Calculated properties

At the HSE03 level, BiRuLa2O6 (#146) shows a calculated band gap of 0.00 eV.
According to GGA-PBE, SrZrPt2Bi2 (#160) (+2.25% biaxial strain in the (0001) plane, other dimensions held) has a calculated band gap of 0.00 eV.
At the r²SCAN level, LuSeF (R-3m) (on the lattice of LuSF) shows a calculated band gap of 1.98 eV.
According to GGA-PBEsol, VW2N3 (#155) has a calculated band gap of 0.00 eV.
At the GGA-PBEsol level, MgZrTiO5 (#38) (+4.5% shear strain between [100] and [010]) shows a calculated band gap of 3.02 eV.
At the PBE0@PBE level, ordered Ge0.25Si0.75O2 (#10) shows a calculated band gap of 6.27 eV.
At the HSE06 level, a freestanding sheet of SnGeBi4Te8 shows a calculated band gap of 1.00 eV.
According to optB88-vdW, Ge2SiN4 (#160) has a calculated band gap of 1.90 eV.
At the WC level, InB5P2Sb4 (#156) shows a calculated band gap of 0.00 eV.
According to r2SCAN+rVV10, PtPd2Ni3Si3 (#6) (+1% biaxial strain in the (001) plane) has a calculated band gap of 0.00 eV.
According to GGA-PBEsol, Pb3Zr2TiO9 (#6) (+0.8% biaxial strain in the (010) plane) has a calculated band gap of 2.50 eV.
According to B3PW91, PbCdS2 (#8) has a calculated band gap of 0.77 eV.
According to GGA-PBEsol, ZnS (zinc sulphide) (#186) (+4.5% biaxial strain in the (0001) plane, other dimensions held) has a calculated band gap of 1.60 eV. As measured, unstrained ZnS (phase not stated) has a band gap of 3.68 eV (300 K).
According to HSE06@PBE, RbCdF3 (rubidium cadmium fluoride) (#221) (-2.25% biaxial strain in the (110) plane) has a calculated band gap of 5.05 eV.
At the GGA-PBE level, Nb2AsP3 (Cm) (-2.25% uniaxial strain along [001], other dimensions held) shows a calculated band gap of 0.00 eV.
According to HSE06+D3(BJ), Ga2Al2NP3 (#8) has a calculated band gap of 1.78 eV.
At the revPBE level, Y2ScInN4 (#10) shows a calculated band gap of 0.82 eV.
According to GLLB-SC, InAl5As6 (#8) (on the lattice of InAl5P6) has a calculated band gap of 2.46 eV.
At the HSE06@PBE level, In2GaAlO6 (P-6m2) (-3% biaxial strain in the (0001) plane) shows a calculated band gap of 3.42 eV.
According to WC, Na4SiCO6 (C2) has a calculated band gap of 2.97 eV.
At the HSEsol level, ordered Sn0.5Si0.125Ge0.375 (#156) (+3% biaxial strain in the (0001) plane) shows a calculated band gap of 0.00 eV.
According to B3PW91, NiAs-type barium oxide has a calculated band gap of 3.95 eV. When BaO (Fm-3m) is measured, the band gap is 3.8 eV.
At the PBE+D3(BJ) level, TaMo2ReS8 (#156) shows a calculated band gap of 0.00 eV.
According to r²SCAN, YScPb (#139) (-2.25% biaxial strain in the (001) plane, other dimensions held) has a calculated band gap of 0.00 eV.
According to WC, stannite copper manganese tin sulfide has a calculated band gap of 0.00 eV. When it is measured, the band gap is 1.59 eV (stannite, direct).
At the revPBE level, TiWN (#156) (+3% uniaxial strain along [0001], other dimensions held) shows a calculated band gap of 0.00 eV.
At the MS2 level, PdFe (Pm-3m) (remark: not the ground state) shows a calculated band gap of 0.00 eV.
At the PW91 level, Pb2CuWO6 (#87) (remark: doubtful: the run may have ended in a false, metastable or unconverged electronic or spin state) shows a calculated band gap of 0.00 eV.
According to WC, Mg2ZnO3 (#164) (+1.5% biaxial strain in the (0001) plane, other dimensions held) has a calculated band gap of 2.90 eV.
According to GW (G0W0 from PBE), Ga3BAs4 (#215) has a calculated band gap of 0.86 eV.
At the HSE06 level, MgO (magnesium oxide) (#216) shows a calculated band gap of 5.43 eV. As measured, MgO (Fm-3m) has a band gap of 7.7 eV (approximate).
At the AM05 level, NbWCo6 (#187) (+2.4% biaxial strain in the (0001) plane, other dimensions held) shows a calculated band gap of 0.00 eV.